[r2SCAN+rVV10 with HSE06 band edges] iron(111) (Im-3m)/indium monoselenide (0001) (P6₃/mmc) interface (remark: this method failed a lab check: a barrier's change between two metals on one substrate): electron barrier = 0.12 eV, hole barrier = 1.00 eV